Crystal & Case & Theory & Remark & Result \\
\hline
Zr(NMe2)4 adsorbed on bare α-Al2O3(0001) & coverage 0.73 per nm², intact & r²SCAN+rVV10 & - & d$_{min}$(Zr_ads-O_surf) 2.37 Å; d$_{min}$(N_ads-Al_surf) 1.89 Å; largest adsorption-induced change in Zr-N bond length 0.295 Å; largest adsorption-induced change in C-N bond length 0.041 Å; largest adsorption-induced change in C-H bond length -0.016 Å \\
ZrCp(NMe2)3 adsorbed on Mo(110), with half a layer of O in threefold hollows (2×1) & intact molecule, surface coverage 0.89 nm^-2 & vdW-DF2 & at best metastable, as a reacted form is lower in r2SCAN+rVV10 & d$_{min}$(Zr_ads-O_surf) 2.24 Å \\
ZrCl$_{4}$ on a-SiO$_{2}$ with 2.1 OSiMe3 and 2.1 OH per nm² & intact molecule, surface coverage 0.69 nm^-2 & r²SCAN+rVV10 & distant slab atoms move, so it may depend on the cell's size; one small patch, and a learned potential made the glass; the surface is metastable, as it has a lower form & d$_{min}$(Zr_ads-O_surf) 2.32 Å; largest adsorption-induced change in Zr-Cl bond length 0.104 Å \\
Zr(NMe2)4 adsorbed on Ru(0001), with a quarter layer of O in hcp hollows (2×2) & intact molecule, surface coverage 0.99 nm^-2 & vdW-DF2 & - & d$_{min}$(Zr_ads-O_surf) 2.22 Å \\